Simulation summary

Task: estimate the r2SCAN result for the Co-Ir compound CoIr (space group P4/mmm).
Answer: permittivity at 633 nm (ε1) -26 and permittivity at 633 nm (ε2) 39